Simulation summary

| formula | space group | theory | remark | result |
|---|---|---|---|---|
| Ru2LaSiAs | I4mm, No. 107 | hybrid DFT (HSE06) | doubtful: it includes the strain energy of another functional's geometry | formation energy -1.06 eV/atom |
| GdKTe2 | R-3m, No. 166 | DFT (r2SCAN) | - | largest spin moment on one atom 7.059 μB |